A (101̄0) surface slab of ZnS (~13 Å thick, outermost S replaced by Se) was studied in GGA-PBEsol, where its ionization energy equals 5.6 eV.
Within GGA-PBEsol, ZnPb (space group P4/mmm, tetragonal) (remark: doubtful: the k-mesh, or the interpolation on it, may be too coarse) is found to have a volume of 23 Å³ per atom.
Au substituting for Ag (site 3 of 5) in Ag5CuSn2 (space group Pm) (5% Au) was studied in GGA-PBE, where its density of states within about 0.4 eV of the Fermi level equals 0.264 states/eV per atom.
The (001) surface of rock-salt ScN (space group Fm-3m) (11.2 Å film) was studied in r²SCAN (remark: doubtful: it includes the strain energy of another functional's geometry), where its surface energy equals 1.3 J/m².
Within GGA-PBE, Nb substituting for Ti in TiNiSi2 (space group P4/mmm) (1 in 8) is found to have a density of states within about 0.4 eV of the Fermi level of 0.503 states/eV per atom.
Ag (space group R3̄m, rhombohedral) was studied in r²SCAN, where its density of states within about 0.4 eV of the Fermi level equals 0.262 states/eV per atom.
The (001) surface of rutile NiF2 (space group P42/mnm) (4.6 Å film) was studied in MACE-MPA-0 (machine-learned potential), where its surface energy equals 1.4 J/m².
CuNiTe₂ (space group P3̄m1, trigonal) was studied in GGA-PBE, where its lowest optical phonon at the zone centre (negative if imaginary) equals 88.99 cm⁻¹.
The (100) surface of Sr₂LaTaAs₄ (space group C2/m, monoclinic) (14.3 Å thick film) was studied in r²SCAN, where its work function equals 1.5 eV.
Within MACE-MPA-0 (machine-learned potential), substitutional carbon on the nitrogen site in HfZrN (space group Pmn2₁, orthorhombic) (1-in-8 replacement) is found to have a substitution energy of 1.8 eV.
Within GGA-PBEsol, the (001) surface of Na₃PS₄ (space group I4̄3m, cubic) (10.4 Å thick film) is found to have a surface energy of 0.3 J/m².
Within revPBE, the (112̄0) surface of MgCd₂PAs (space group P3m1, trigonal) (8.4 Å thick film) (remark: doubtful: it includes the strain energy of another functional's geometry) is found to have a surface energy of 0.4 J/m².
In₄Al₄P₄Sb₃As (space group R3m, rhombohedral) was studied in PET-MAD-S 1.6 (machine-learned potential), where its formation energy equals -0.4 eV per atom.
Within LAK, a neutral silicon-on-platinum antisite defect in Pt₂Si₃ (space group P6₃/mmc, hexagonal) (simulation box of 40 atoms) is found to have a density of states within about 0.4 eV of the Fermi level of 0.257 states/eV per atom.
A sheet of Hf2SSe3 (space group C2/m) (1 layer) was studied in optB88-vdW, where its ionization energy equals 5.9 eV.
Substitutional scandium on the calcium site in CaPtSi₃ (space group I4mm, tetragonal) (1-in-5 replacement) was studied in r²SCAN, where its density of states within about 0.4 eV of the Fermi level equals 0.273 states/eV per atom.
The (112̄0) surface of InGaAlAs₃ (space group P3m1, trigonal) (8.3 Å thick film) was studied in GGA-PBE, where its electron affinity equals 3.9 eV.
A neutral oxygen-site vacancy (site 1 of 2) in InScO₃ (space group R32, rhombohedral) (40-site supercell, all Δμ = 0 relative to the elemental phases) was studied in r²SCAN (remark: doubtful: it includes the strain energy of another functional's geometry), where its formation energy equals 4.6 eV.
The (110) surface of NiO (space group Fm3̄m, cubic) (8.6 Å thick film) was studied in LDA (VWN) (remark: doubtful: it includes the strain energy of another functional's geometry), where its surface energy equals 1.2 J/m².
Within GGA-PBE, Na₃HF₂ (space group C2/m, monoclinic) is found to have a lattice constant a of 10.60 Å, a lattice constant b of 4.728 Å, a lattice constant c of 6.697 Å, a density of 2.254 g/cm³, a mean distance to the nearest neighbour of 2.349 Å and a β of the conventional cell of 108.5 °.
CsKMg2F6 (space group Fm-3m) was studied in PBE+D3, where its formation energy equals -3.3 eV per atom.
Within GGA-PBE, the (112̄0) surface of hexagonal FeSe (space group P6₃/mmc, hexagonal) (3.8 Å thick film) is found to have a surface energy of 0.2 J/m².
Within HSE06@PBE, the (112̄0) surface of InGaP₂ (space group P3m1, trigonal) (6.0 Å thick film) is found to have a theoretical band gap of 1.7 eV. When bulk InGaP2 (phase not stated) is measured, the band gap is 1.86 eV (lattice-matched to GaAs; varies with ordering).
Within DFT-LDA, NaCl-type LiI is found to have a theoretical smallest direct gap of 4.240 eV. Measurements on LiI (Fm-3m) find a band gap of 6.0 eV.
Within GGA-PBEsol, the (010) surface of HfZr2TiN2 (space group Amm2) (15.2 Å film) is found to have a mean distance to the nearest neighbour of 2.158 Å, a distance between the film's outermost nuclei of 14.23 Å and a shortest distance between two atoms of 2.089 Å.
ZrTi₃ (space group Imm2, orthorhombic) was studied in GGA-PBE, where its formation energy equals 0.1 eV per atom.
Within GGA-PBE, a neutral lithium-site vacancy (site 2 of 2) in hexagonal LiO (space group P6₃/mmc, hexagonal) (in the oxygen-rich limit, using a cell of 32 atoms) is found to have a formation energy of 0.4 eV.
Substitutional gold on the silver site in CsCl-type ScAg (1-in-16 replacement) was studied in GGA-PBEsol, where its substitution energy equals -1.1 eV.
Within GGA-PBEsol, the (11-20) surface of AgAuIn2O4 (space group P-6m2) (4.9 Å film) is found to have a mean distance to the nearest neighbour of 2.033 Å, a distance between the film's outermost nuclei of 3.290 Å and a shortest distance between two atoms of 1.986 Å.
Within GGA-PBE, substitutional gallium on the lead site in tetragonal PbTiO₃ (1-in-6 replacement) is found to have a largest spin moment on one atom of 0.718 μB.
Within r²SCAN, substitutional zirconium on the lanthanum site in LaAu (space group Cmcm, orthorhombic) (1-in-12 replacement) is found to have a substitution energy of 1.2 eV.
Within MACE-MPA-0 (machine-learned potential), the (001) surface of orthorhombic NaTaO3 (space group Pnma) (10.9 Å film) is found to have a surface energy of 1.0 J/m².